Within DFT-LDA, a neutral In monovacancy (V_In) (site 1 of 2) in monoclinic AlIn2P3 in #4 (24-atom simulation cell, with respect to the elemental phases) (remark: doubtful: it includes the strain energy of another functional's geometry) is found to have a formation energy of 4.37 eV.
Within HSE, a neutral Bi monovacancy (V_Bi) (site 1 of 2) in orthorhombic BiPd3 in #51 (supercell size: 32 atoms, chemical potential limit: Bi-rich) (remark: doubtful: it includes the strain energy of another functional's geometry) is found to have a formation energy of 2.98 eV.